First-principles data

compound & case & method & remark & ΔBE(In 3d) relative to the In mean in the defect-free film [eV] \\
\hline
low-density a-InGaZnO4 (ρ = 5.24 g/cm³) & In atom (with a share of the trapped electrons; neighbours O at 2.16, 2.18 and 2.19 Å; nearest metal Ga at 3.07 Å; 2.86 Å from the defect) at interstitial H (charge -1; as a hydroxyl; nearest metals Zn at 2.4 Å, In at 2.7 Å, Zn at 2.8 Å, In at 2.9 Å and In at 2.9 Å) & r2SCAN ΔSCF & not checked against measurements; a learned potential made the glass; it may ionize in a larger cell; metals trap two of the electrons, and in HSE06 such forms are almost never as stable as charge +1; without the cell's charged background, about 0.2 eV higher per unit of positive charge & -1.24 \\
amorphous In2O3 & In atom (neighbours O at 2.08, 2.09, 2.12, 2.20 and 2.46 Å; nearest metal In at 3.26 Å; 3.09 Å from the defect) at interstitial H (charge +1; as a hydroxyl; nearest metals In at 2.9 Å, In at 2.9 Å, In at 2.9 Å, In at 3.1 Å and In at 3.1 Å) & LAK ΔSCF on r2SCAN geometries & not checked against measurements; a learned potential made the glass; without the cell's charged background, about 0.2 eV higher per unit of positive charge & 0.27 \\
amorphous In-Ga-Zn oxide (In:Ga:Zn = 4:2:3) & In atom (with a share of the trapped electrons; neighbours O at 2.10, 2.16, 2.20 and 2.56 Å; nearest metal In at 2.83 Å; 5.02 Å from the defect) at interstitial H (charge -1; as a hydroxyl; nearest metals Ga at 2.4 Å, Zn at 2.6 Å, Zn at 2.8 Å, In at 2.9 Å and Ga at 3.0 Å) & HSE06 ΔSCF on r2SCAN geometries & not checked against measurements; a learned potential made the glass; metals trap two of the electrons, and in HSE06 such forms are almost never as stable as charge +1; without the cell's charged background, about 0.2 eV higher per unit of positive charge & -0.23 \\